First-principles data

HSE12s gives the (100) surface of Ag2GeS2Se (Cmc21) (11.8 Å film) an ionization energy of 6.23 eV.

SevenNet-l3i5 (machine-learned potential) predicts that a neutral Hf-on-Zr antisite in Hf2ZrTiN2 (Amm2) (24-atom cell, from the pure elements) has an E_f of -0.01 eV.

DFT-LDA predicts that ScZr₄N₅ (I4/m) (remark: doubtful: it includes the strain energy of another functional's geometry) has an enthalpy of formation of -2.31 eV per atom.

PET-OMAD-S (machine-learned potential) gives the point defect V(Cu)⁰ (site 2 of 3) in ordered SrCu₂As₀.₅Sb₁.₅ (P4̄m2) (30-atom cell, chemical potentials of the pure elements) an E_f of 0.32 eV.

r2SCAN meta-GGA gives the point defect Caᵢ⁰ in Sr₂CaAu₄Ga₃ (P4̄m2) (30-site supercell) a D(E) averaged from about 0.4 eV below to about 0.4 eV above E_F of 0.452 states/eV per atom.

r2SCAN meta-GGA predicts that BaAs₂P (C2/m) has an enthalpy of formation of -0.79 eV per atom.

HSE06 hybrid DFT predicts that a (10-10) film of Sc2FeCo3 (about 8 Å thick (on the ordered crystal's own axes), with Nb for the outermost Sc) has a D(E) averaged from about 0.2 eV below to about 0.2 eV above E_F of 0.374 states/eV per atom, a degree of spin polarisation around E_F of 25.45 % and a highest spin magnetic moment among all atomic sites of 3.001 μ_B.

r2SCAN meta-GGA predicts that a neutral C vacancy (site 3 of 6) in GeSiC3 (Cm) (30-atom cell, from the pure elements) has an E_f of -1.73 eV.

DFT (PBEsol) gives a neutral Pd vacancy in Sc4Pt2PdCu (R-3m) (32-atom cell, from the pure elements) an E_f of 1.87 eV.

B3LYP predicts that the point defect As(Te) (site 4 of 4) in ordered Hg₀.₁₂₅Zn₀.₈₇₅S₀.₅Te₀.₅ (P3m1) (1 out of 12) has a theoretical HOMO-LUMO energy gap ΔE_HL of 0.000 eV.

r2SCAN meta-GGA gives the (001) surface of Y5NiSe4 (I4/m) (11.4 Å film) a WF of 3.10 eV.

DFT (PBEsol) predicts that La3AuAl3Si2 (P-62m) has a D(E) averaged from about 0.4 eV below to about 0.4 eV above E_F of 0.480 states/eV per atom.

HSE06 hybrid DFT predicts that a neutral S vacancy (next to 4 Cd) in MgCd4S2Se3 (Cm) (30-atom cell, from the pure elements) has an E_f of 3.06 eV.

r²SCAN+SOC gives Ti₂Mo₃(112̄0) surface (R3̄m) (t_film = 13.2 Å) a D(E) averaged from about 0.2 eV below to about 0.2 eV above E_F of 0.978 states/eV per atom.

DFT-LDA predicts that ScAgZn₂(110) surface (Fm3̄m) (t_film = 13.5 Å) has a WF of 4.21 eV.

HSE06 hybrid DFT predicts that MgPb₄Se₅ (C2/m) has a theoretical largest gap near E_F of 0.720 eV and a theoretical HOMO-LUMO energy gap ΔE_HL of 0.720 eV.

PET-OMat-S (machine-learned potential) gives SrPdIn₃Ga (Cm) an average volume per atom of 24.2 Å³ per atom.

MACE-MPA-0 (machine-learned potential) predicts that HfAg₈ (I4/mmm) has a B_0 of 90 GPa.

HSE06 hybrid DFT gives RuCo₂Al(110) surface (Fm3̄m) (t_film = 6.1 Å) (remark: doubtful) a WF of 4.76 eV.

HSE06 hybrid DFT gives the point defect Nᵢ⁰ in Co₂NiAl₃ (P4/mmm) (24-atom cell, chemical potentials of the pure elements) (remark: doubtful: it includes the strain energy of another functional's geometry) an E_f of 1.78 eV.

r2SCAN meta-GGA predicts that TiTa₂Se₄(010) surface (C2/m) (t_film = 8.5 Å) has an average nearest-neighbor distance of 2.530 angstrom, a z_max − z_min of the slab's atomic positions of 7.750 angstrom and a shortest nearest-neighbor distance of 2.465 angstrom.

HSE06 hybrid DFT gives the point defect V(Al)⁰ (next to 10 Al and 2 Cr) in CrAl₇ (Fm3̄m) (32-site supercell) a D(E) averaged from about 0.4 eV below to about 0.4 eV above E_F of 0.325 states/eV per atom, a degree of spin polarisation around E_F of 14.14 % and a highest spin magnetic moment among all atomic sites of 3.708 μ_B.

r2SCAN meta-GGA predicts that CoPtCu₂(100) surface (I4/mmm) (t_film = 5.5 Å) has a total magnetic moment per atom of 0.59 μB/atom.

DFT (PBEsol) predicts that Ca₉Sn₃O₂ (P3̄m1) has a theoretical HOMO-LUMO energy gap ΔE_HL of 0.046 eV.

vdW-DF2 gives Au₃SnSb₂(100) surface (I4/mmm) (t_film = 8.0 Å) a WF of 4.87 eV.

r2SCAN meta-GGA gives Mg₃Zr₄(001) surface (I4/mmm) (t_film = 16.9 Å) a D(E) averaged from about 0.2 eV below to about 0.2 eV above E_F of 1.017 states/eV per atom.

DFT (PBEsol) predicts that ordered Mg₀.₅Cd₀.₅ZnSiO₄ (Pm) has an average ε_∞ of 4.131 and a n_avg (long-wavelength limit, mean over directions) of 2.032.

HSE06 hybrid DFT gives the point defect Ti(Sc) in a sheet of ScPS₄ (1 out of 6) a theoretical largest gap near E_F of 2.469 eV, a theoretical HOMO-LUMO energy gap ΔE_HL of 2.469 eV, a total magnetization of the cell of 1 μ_B and a highest spin magnetic moment among all atomic sites of 0.863 μ_B.

r2SCAN meta-GGA predicts that Cs₂SrSn₂S₄(110) surface (C2/m) (t_film = 7.9 Å) has a surface formation energy of 0.20 J/m².

LC-ωPBE predicts that ordered Hf₀.₅Zr₀.₅S₂ (C2/c) has a theoretical band gap of 6.71 eV.

r²SCAN+SOC predicts that CaLa2Zn (P4mm) has an average volume per atom of 32.2 Å³ per atom.

r2SCAN meta-GGA predicts that ordered Sn₀.₂Ge₀.₈S₀.₂Te₀.₇Se₀.₁ (Pm) has an electron effective mass of 0.11 m_e.